DFT results

gaseous Mo(C6H6)(CO)3⁻, doublet, anion of: (benzene)tricarbonylmolybdenum by ωB97X-D3(BJ) → lowest net spin Nα − Nβ on one CO ligand (Hirshfeld partitioning) 0.01, highest CO ligand spin population (Hirshfeld) 0.03
gaseous FeCl2(CO)3, name: tricarbonyldichloroiron by ωB97X-D3(BJ) (remark: a ground state's spin is unsure) → lowest net spin Nα − Nβ on one CO ligand (Hirshfeld partitioning) 0.03, highest CO ligand spin population (Hirshfeld) 0.04
gaseous MoH(CO)4, name: tetracarbonylhydridomolybdenum by ωB97X-D3(BJ) → lowest net spin Nα − Nβ on one CO ligand (Hirshfeld partitioning) 0.02, highest CO ligand spin population (Hirshfeld) 0.15
gaseous Mo(C2Me2)(CO)4⁺, doublet, cation of: (2-butyne)tetracarbonylmolybdenum by ωB97X-D3(BJ) → lowest net spin Nα − Nβ on one CO ligand (Hirshfeld partitioning) 0.03, highest CO ligand spin population (Hirshfeld) 0.15
gaseous Mo(C2H4)(CO)4⁺, doublet, cation of: tetracarbonyl(ethylene)molybdenum by ωB97X-D3(BJ) → lowest net spin Nα − Nβ on one CO ligand (Hirshfeld partitioning) 0.00, highest CO ligand spin population (Hirshfeld) 0.13
gaseous FeH(CO)2, name: dicarbonylhydridoiron by ωB97X-D3(BJ) (remark: a ground state's spin is unsure) → lowest net spin Nα − Nβ on one CO ligand (Hirshfeld partitioning) -0.02, highest CO ligand spin population (Hirshfeld) 0.00
gaseous Fe(C2H4)(CO)3, name: tricarbonyl(ethylene)iron by ωB97X-D3(BJ) (remark: a ground state's spin is unsure) → lowest net spin Nα − Nβ on one CO ligand (Hirshfeld partitioning) -0.04, highest CO ligand spin population (Hirshfeld) 0.04
gaseous IrMe(CO)3⁻, doublet, anion of: tricarbonyl(methyl)iridium by ωB97X-D3(BJ) → lowest net spin Nα − Nβ on one CO ligand (Hirshfeld partitioning) 0.11, highest CO ligand spin population (Hirshfeld) 0.35
gaseous Ir(C5Me5)(CO)2⁻, doublet, anion of: dicarbonyl(pentamethylcyclopentadienyl)iridium by ωB97X-D3(BJ) (remark: the ion is at best metastable) → lowest net spin Nα − Nβ on one CO ligand (Hirshfeld partitioning) 0.14, highest CO ligand spin population (Hirshfeld) 0.31
gaseous Mn(OH)(CO)3⁺, sextet, cation of: tricarbonyl(hydroxo)manganese by ωB97X-D3(BJ) → lowest net spin Nα − Nβ on one CO ligand (Hirshfeld partitioning) 0.08, highest CO ligand spin population (Hirshfeld) 0.09
gaseous RhMe(CO)3⁺, doublet, cation of: tricarbonyl(methyl)rhodium by ωB97X-D3(BJ) → lowest net spin Nα − Nβ on one CO ligand (Hirshfeld partitioning) 0.00, highest CO ligand spin population (Hirshfeld) 0.02
gaseous CoBr(CO)3⁻, doublet, anion of: bromotricarbonylcobalt by ωB97X-D3(BJ) → lowest net spin Nα − Nβ on one CO ligand (Hirshfeld partitioning) -0.05, highest CO ligand spin population (Hirshfeld) -0.02
gaseous W(C2H4)(CO)5⁺, doublet, cation of: pentacarbonyl(ethylene)tungsten by ωB97X-D3(BJ) → lowest net spin Nα − Nβ on one CO ligand (Hirshfeld partitioning) 0.00, highest CO ligand spin population (Hirshfeld) 0.13
gaseous IrF(CO)3⁻, doublet, anion of: tricarbonylfluoroiridium by ωB97X-D3(BJ) → lowest net spin Nα − Nβ on one CO ligand (Hirshfeld partitioning) 0.07, highest CO ligand spin population (Hirshfeld) 0.37
gaseous Mo(allyl)(CO)2, name: (allyl)dicarbonylmolybdenum by ωB97X-D3(BJ) (remark: a ground state's spin is unsure) → lowest net spin Nα − Nβ on one CO ligand (Hirshfeld partitioning) 0.05, highest CO ligand spin population (Hirshfeld) 0.18
gaseous CoMe(CO)2⁺, doublet, cation of: dicarbonyl(methyl)cobalt by ωB97X-D3(BJ) (remark: a ground state's spin is unsure) → lowest net spin Nα − Nβ on one CO ligand (Hirshfeld partitioning) -0.03, highest CO ligand spin population (Hirshfeld) 0.00
gaseous FeF(CO)4⁺, quintet, cation of: tetracarbonylfluoroiron by ωB97X-D3(BJ) (remark: a ground state's spin is unsure) → lowest net spin Nα − Nβ on one CO ligand (Hirshfeld partitioning) 0.04, highest CO ligand spin population (Hirshfeld) 0.05
gaseous Co(SiH3)(CO)4⁻, doublet, anion of: tetracarbonyl(silyl)cobalt by ωB97X-D3(BJ) → lowest net spin Nα − Nβ on one CO ligand (Hirshfeld partitioning) 0.02, highest CO ligand spin population (Hirshfeld) 0.44
gaseous MoCl(CO)4, name: tetracarbonylchloromolybdenum by ωB97X-D3(BJ) → lowest net spin Nα − Nβ on one CO ligand (Hirshfeld partitioning) 0.01, highest CO ligand spin population (Hirshfeld) 0.13
gaseous RhMe(CO)4⁻, doublet, anion of: tetracarbonyl(methyl)rhodium by ωB97X-D3(BJ) (remark: the ion is at best metastable) → lowest net spin Nα − Nβ on one CO ligand (Hirshfeld partitioning) 0.02, highest CO ligand spin population (Hirshfeld) 0.57
gaseous IrCl(CO)3⁻, doublet, anion of: tricarbonylchloroiridium by ωB97X-D3(BJ) → lowest net spin Nα − Nβ on one CO ligand (Hirshfeld partitioning) 0.11, highest CO ligand spin population (Hirshfeld) 0.32
gaseous RhF(CO)2⁺, doublet, cation of: dicarbonylfluororhodium by ωB97X-D3(BJ) → lowest net spin Nα − Nβ on one CO ligand (Hirshfeld partitioning) 0.00, highest CO ligand spin population (Hirshfeld) 0.03
gaseous CoMe(CO)2⁻, doublet, anion of: dicarbonyl(methyl)cobalt by ωB97X-D3(BJ) → lowest net spin Nα − Nβ on one CO ligand (Hirshfeld partitioning) -0.20, highest CO ligand spin population (Hirshfeld) -0.17